AgCuCdSiTe4 (space group I-4) was studied in ensemble Monte Carlo (on r2SCAN's valleys corrected by HSE06), where its electron drift velocity at 100 kV/cm equals 0.44 10⁷ cm/s.

Within Monte Carlo on r2SCAN's valleys, Ba2InHO3 (space group P4/nmm) (bands: r2scan, direction: fastest, kelvin: 300, field: 100, length: 50) is found to have an electron drift velocity at 100 kV/cm of 0.40 10⁷ cm/s, an average energy per electron in an electric field of 100 kV/cm of 0.042 eV, a transient electron drift velocity averaged over the initial 50 nm at 100 kV/cm of 0.39 10⁷ cm/s and an electron mobility parallel to the electric field (Monte Carlo) of 45 cm²/(V s).